DFT results

Zn4GeSiO8 (I-4) was studied in DFT (PBEsol), where its lowest optical phonon at the zone centre (negative if imaginary) equals 93.04 cm⁻¹.

rhombohedral Zr₂Si₃C₅ (R3m, No. 160) was studied in DFT (PBE), where its lowest optical phonon at the zone centre (negative if imaginary) equals -27.33 cm⁻¹.

Within DFT (LDA), trigonal ordered Hf₀.₅Zr₀.₅S₂ (P3̄m1, No. 164) (+1.5% biaxial strain parallel to (0001)) is found to have a lowest optical phonon at the zone centre (negative if imaginary) of 30.00 cm⁻¹.

triclinic AgAlPt₂F₁₂ (P1̄, No. 2) was studied in PET-MAD-S 1.6 (machine-learned potential), where its lowest optical phonon at the zone centre (negative if imaginary) equals 60.60 cm⁻¹.

tetragonal LuIn₂Al (P4/mmm, No. 123) was studied in PET-MAD-S 1.6 (machine-learned potential), where its lowest optical phonon at the zone centre (negative if imaginary) equals 90.48 cm⁻¹.

Within DFT (PBE), tetragonal ordered Hf₀.₅Zr₀.₅SiO₄ (I4̄, No. 82) is found to have a lowest optical phonon at the zone centre (negative if imaginary) of 164.3 cm⁻¹ and a mean electronic relative permittivity of 4.428.

Within DFT (PBE), wurtzite AlN ((112̄0) plane strained biaxially by -4.5%, remaining dimensions unchanged) is found to have a lowest optical phonon at the zone centre (negative if imaginary) of 234.7 cm⁻¹, a mean electronic relative permittivity of 4.395 and a long-wavelength refractive index (mean over directions) of 2.096. Experiment gives unstrained AlN (P63mc) an electronic permittivity of 4.6. Experiment gives unstrained AlN (wurtzite, P63mc) a refractive index of 2.2 (300 K).

tetragonal WAs₂ (I4/mmm, No. 139) was studied in DFT (PBE), where its lowest optical phonon at the zone centre (negative if imaginary) equals 108.4 cm⁻¹.

Within SevenNet-l3i5+D3(BJ) (machine-learned potential), rhombohedral InSe (R3m, No. 160) is found to have a lowest optical phonon at the zone centre (negative if imaginary) of 30.62 cm⁻¹.

trigonal Cs₃Sb₂Br₉ (P3̄m1, No. 164) (uniaxial [11̄00] strain of +2%) was studied in WC, where its lowest optical phonon at the zone centre (negative if imaginary) equals 14.20 cm⁻¹.

Within DFT (LDA), Zn2PI (P3m1) is found to have a lowest optical phonon at the zone centre (negative if imaginary) of 39.35 cm⁻¹.

hcp Pd (P6₃/mmc, No. 194) was studied in DFT (r2SCAN), where its lowest optical phonon at the zone centre (negative if imaginary) equals 59.02 cm⁻¹.

trigonal Hg₂ZnS₃ (P3m1, No. 156) was studied in Stillinger-Weber (force field), where its lowest optical phonon at the zone centre (negative if imaginary) equals 47.77 cm⁻¹.

tetragonal ordered Ba₀.₅Sr₀.₅TiO₃ (I4mm, No. 107) (uniaxially strained by +4.5% along [100], zero transverse strain) was studied in DFT (PBEsol), where its lowest optical phonon at the zone centre (negative if imaginary) equals -222.7 cm⁻¹, its mean electronic relative permittivity equals 6.322 and its long-wavelength refractive index (mean over directions) equals 2.514. As measured, Ba0.5Sr0.5TiO3 (alloy, Pm-3m) has an electronic permittivity of 5.37 (298 K, square of refractive index, film deposited at 0% OMR, refractive index squared) and a refractive index of 2.45 (film, at 470 nm, 298 K).

monoclinic ordered MgGe₀.₅Si₀.₅N₂ (Pc, No. 7) (under 10 GPa pressure) was studied in DFT (r2SCAN), where its lowest optical phonon at the zone centre (negative if imaginary) equals 175.5 cm⁻¹, its mean electronic relative permittivity equals 4.262 and its long-wavelength refractive index (mean over directions) equals 2.064.

Within MACE-MPA-0 (machine-learned potential), orthorhombic ordered Ge₀.₅Sn₀.₅ZrO₄ (Amm2, No. 38) is found to have a lowest optical phonon at the zone centre (negative if imaginary) of 51.68 cm⁻¹.

Within DFT (PBEsol), trigonal ordered ZnSe₀.₅S₀.₅ (P3m1, No. 156) (uniaxial [112̄0] strain of +2%) is found to have a lowest optical phonon at the zone centre (negative if imaginary) of 44.57 cm⁻¹, a mean electronic relative permittivity of 6.647 and a long-wavelength refractive index (mean over directions) of 2.578.

cubic TiMoCoAl (F4̄3m, No. 216) was studied in EAM (force field), where its lowest optical phonon at the zone centre (negative if imaginary) equals 152.1 cm⁻¹.

Within DFT (PBE), tetragonal Ag₂PdH₄ (I4/mmm, No. 139) is found to have a lowest optical phonon at the zone centre (negative if imaginary) of -385.0 cm⁻¹.

Within PET-OMat-S (machine-learned potential), monoclinic Li₂FeCoO₄ (C2/m, No. 12) is found to have a lowest optical phonon at the zone centre (negative if imaginary) of 191.0 cm⁻¹.

cubic TaMoCo₄ (F4̄3m, No. 216) was studied in EAM (force field), where its lowest optical phonon at the zone centre (negative if imaginary) equals 48.40 cm⁻¹.

Within DFT (PBEsol), alpha-Ta2C (P-3m1) (+2% biaxial strain in the (0001) plane, other dimensions held) is found to have a lowest optical phonon at the zone centre (negative if imaginary) of 120.4 cm⁻¹.

trigonal C₅Si (P3m1, No. 156) (-1.5% biaxial strain parallel to (0001)) was studied in DFT (PBEsol), where its lowest optical phonon at the zone centre (negative if imaginary) equals 279.1 cm⁻¹, its mean electronic relative permittivity equals 7.011, its long-wavelength refractive index (mean over directions) equals 2.648 and its birefringence (extraordinary less ordinary index) equals 0.005.

rhombohedral Al₂NP (R3m, No. 160) was studied in PET-OMat-S (machine-learned potential), where its lowest optical phonon at the zone centre (negative if imaginary) equals 157.6 cm⁻¹.